HSE06 ΔSCF on r²SCAN+rVV10 geometries run on SiO2(101) (α-cristobalite, single SiOH: 4.9 nm⁻²), F atom (bonded to P; one of 5 alike) of intact adsorbed PF5, adsorbed at an areal density of 0.61/nm² (remark: not checked against measurements; at best metastable, as a reacted form is lower) finished: core-level F 1s binding-energy shift (relative to F bonded to P in gaseous PF5, a mean over 5 such atoms) = -1.75 eV
DFT (r2SCAN) run on tetragonal intermetallic Ru2Al3 [I4/mmm], hafnium diffusing by the vacancy mechanism, starting pair Hf_Ru–V_Ru, lowest pair with Hf at Al's site, elemental or spontaneous-vacancy rich limits, no competing compounds (remark: this method missed its lab check; an upper bound; diffusion in real samples may be far faster) finished: activation energy of diffusion with equilibrium vacancies (Ru-rich) = 5.51 eV, activation energy of diffusion with equilibrium vacancies (Al-rich) = 3.60 eV
r²SCAN+rVV10 run on β-Si3N4(0001) surface with OH and NH densities of 6.0 and 6.0 per nm², after 2.7 HF per nm² were adsorbed, 1.50 nm² surface cell (remark: a rebuilt layer, which a real surface needn't reach; from a provisional projection; the starting surface has a lower form) finished: mean ICOHP of the intact back bonds to N before the modification (surface Si bonded to 1 F of the added atoms) = -8.11 eV, mean ICOHP of the intact back bonds to N after the modification (surface Si bonded to 1 F of the added atoms) = -8.45 eV
RPBE//r²SCAN+rVV10 run on Cl adsorbed on clean In0.5Ga0.5As(110), coverage 8.2 nm⁻², removal of one surface atom as InCl3(g), 1.46 nm² surface cell (remark: not checked against measurements; a rebuilt layer, which a real surface needn't reach; an upper bound; the alloy is an ordered stand-in) finished: removal energy (at the easiest site found, with any ligands taken from the surface) = 0.50 eV
HSE06 on r²SCAN geometries run on amorphous In-Zn oxide (In:Zn = 1:5), Zn atom (bonded to 3 O at 1.86 to 1.88 Å), defect-free, quenched sample 6 (remark: such values missed their lab check; a learned potential made the glass) finished: quadrupole coupling C_Q of ⁶⁷Zn = 56.3 MHz
binary-encounter-Bethe (BEB) theory on G0W0 levels//ωB97X-D3(BJ) run on gaseous BMe2Et, name: ethyldimethylborane (remark: not checked against measurements) finished: total electron-impact ionization cross section at 100 eV = 14.2 Å², total electron-impact ionization cross section at 200 eV = 11.1 Å², total electron-impact ionization cross section at 500 eV = 6.38 Å², total electron-impact ionization cross section at 1000 eV = 3.84 Å²
RPBE//r²SCAN+rVV10 run on Si(001)-2×1, otherwise clean, reaction AlCl2* → AlCl* + Cl* (decomposition of an adsorbed fragment; the group's Cl moves to a surface Si atom that is three or more bonds from its site) at neighbouring atoms of two dimers in one row (Si-AlCl2 and Si-Cl), 2.36 nm² supercell (remark: r2SCAN+rVV10 missed its lab check on barriers; a higher saddle may lie on the way; the surface rearranged as it relaxed) finished: activation barrier = 0.14 eV, reverse barrier = 0.15 eV, overall barrier (largest rise from any state to a later one) = 0.37 eV
RPBE//r²SCAN+rVV10 run on β-ZrF4 (-111) facet, ligand transfer F* + Zn(C2H5)2 → C2H5* + ZnF(C2H5), which hands C2H5 to a top Zr atom (originally bonded to 6 F), 1.80 nm² surface cell (remark: r2SCAN+rVV10 missed its lab check on barriers; a lower path may exist; the product has a lower form) finished: overall barrier (largest rise from any state to a later one, desorption included) = 1.73 eV